Compound; Symmetry; Theory; Remark; ω_max(Γ) [cm-1]
Sn3Nb2S6Se4; No. 8; MACE-MPA-0+D3(BJ) (machine-learned potential); without LO-TO splitting; 309
Ca2LaCu4Ga2; C2/m; PBEsol; without LO-TO splitting; 232